Compound, Space group, Method, Formation energy relative to the convex hull [meV/atom], Cohesive energy (E_coh) [eV per atom], Calculated density [g/cm^3], Heat of formation with spin-orbit effects included [eV per atom]
CaPbSe2, P4/mmm, r2SCAN+rVV10, 16, 4.17, 6.09, -1.432